Simulation summary

VHg3S2F6 (space group No. 12) was studied in r2SCAN+rVV10 (remark: the magnetic order is undecided), where its net magnetic moment μ equals 0.08 Bohr magnetons per atom. Cr2KH7 (space group No. 38) was studied in r2SCAN, where its net magnetic moment μ equals 0.00 Bohr magnetons per atom. Within r2SCAN+U, Cr5Li6Na4F24 (space group No. 81) (remark: the magnetic order is undecided) is found to have a net magnetic moment μ of 0.41 Bohr magnetons per atom. Within r2SCAN+rVV10, TlSnF3 (space group Cc) is found to have a net magnetic moment μ of 0.00 Bohr magnetons per atom. orthorhombic neodymium chromite was studied in r2SCAN+U (remark: 4f moments left out), where its net magnetic moment μ equals 0.00 Bohr magnetons per atom. SiTe2O6 (space group No. 4) was studied in r2SCAN+rVV10, where its net magnetic moment μ equals 0.00 Bohr magnetons per atom. Within HSE06+D3, PtPdBr4 (space group No. 76) is found to have a net magnetic moment μ of 0.00 Bohr magnetons per atom. Within r2SCAN, BeHBO3 (space group No. 4) is found to have a net magnetic moment μ of 0.00 Bohr magnetons per atom. Mo3Fe4O13 (space group No. 1) was studied in r2SCAN+U, where its net magnetic moment μ equals 0.40 Bohr magnetons per atom. Within r2SCAN, Zn7Cu4Ru3Sc4 (space group No. 123) is found to have a net magnetic moment μ of 0.00 Bohr magnetons per atom. ZnLaNa3S4 (space group No. 160) was studied in r2SCAN+rVV10, where its net magnetic moment μ equals 0.00 Bohr magnetons per atom. Within r2SCAN+rVV10, SnHgSrS4 (space group No. 40) is found to have a net magnetic moment μ of 0.00 Bohr magnetons per atom.